Simulation summary

Crystal & Symmetry & Functional & Resistivity times mean free path along worst axis [×10⁻¹⁶ Ω m²] \\
\hline
orthorhombic LaPt3B & No. 74 & r²SCAN & 30.3 \\
tetragonal Pt4Cu3Ga & No. 123 & r²SCAN & 15.9 \\
hexagonal Sc3Zn2In3 & No. 189 & r²SCAN & 20.5 \\
orthorhombic Sc3Co2Ge7 & No. 65 & r²SCAN & 39.8 \\
tetragonal Pd4Ag4Au & No. 139 & r²SCAN & 13.1 \\
tetragonal ZrFeNiSi2 & No. 119 & r²SCAN & 20.0 \\
monoclinic Y6BiSe5 & No. 12 & r2SCAN+rVV10 & 25.6 \\
orthorhombic ZrGaSi & No. 63 & r²SCAN & 19.8 \\